Within WC, Ge₂NbSiC₂Sn₂ [P3m1] (periodic 1/1 multilayer) is found to have a N(E) within ~0.4 eV of EF of 0.517 states/eV per atom.

ordered In₀.₅Ga₀.₅P₀.₅As₀.₅ [Pmm2] was studied in MACE-MPA-0 (machine-learned potential), where its enthalpy of formation equals -0.29 eV atom⁻¹.

ordered TaWGe₀.₅Si₃.₅ [Pm] (periodic 2/2 multilayer) was studied in SevenNet-l3i5 (machine-learned potential), where its B0 equals 226 GPa.

ordered Al₀.₅Ga₀.₅N [Pmm2] (periodic 3/3 multilayer) was studied in DFT-PBE, where its average nearest-neighbor distance around Ga (CN = 4) equals 1.962 Å.

ordered Cs₀.₂₅K₀.₇₅Cd₀.₅Hg₀.₅Sb [P2/m] (periodic 2/2 multilayer) was studied in PET-MAD-S 1.6+D3(BJ) (machine-learned potential), where its B0 equals 25 GPa.

Within PBE+D3(BJ), a freestanding sheet of ordered GaSe₀.₅S₀.₅ (2L, θ = 180°, S-over-hollow registry) is found to have a computed electronic band gap of 1.69 eV.

Within DFT-PBEsol, TaLiNCl [P6̄m2] is found to have a density of 7.432 g/cm³, an avg. NN distance rNN of 2.225 Å, a lattice parameter along the a axis of 3.044 Å, a cell parameter along the c axis of 13.22 Å and an average nearest-neighbor distance around Ta (CN = 6) of 2.358 Å.

Co₂NiTiSi₂ [P2₁/c] (periodic 2/2 multilayer) was studied in PET-OMat-S (machine-learned potential), where its mean atomic volume equals 12.2 Å³/atom.

Ru2IrNi [I4/mmm] was studied in DFT-PBE, where its density equals 14.13 g/cm³, its avg. NN distance rNN equals 2.625 Å, its lattice parameter along the a axis equals 3.712 Å, its cell parameter along the c axis equals 7.727 Å and its average nearest-neighbor distance around Ni (CN = 12) equals 2.661 Å.

ordered Sn₀.₅Ge₀.₅Se [Cm] was studied in GW (G0W0 from PBE), where its computed electronic band gap equals 0.24 eV.

Within DFT-PBEsol, ZnSiN2 [P3m1] is found to have a lattice parameter along the a axis of 3.044 Å, a cell parameter along the c axis of 5.210 Å, a density of 4.826 g/cm³, an avg. NN distance rNN of 1.781 Å and an average nearest-neighbor distance around Zn (CN = 4) of 1.974 Å.

ordered Hf₀.₅Zr₁.₅CN [Cmmm] (periodic 1/1 multilayer) was studied in DFT-PBEsol, where its mean atomic volume equals 12.1 Å³/atom.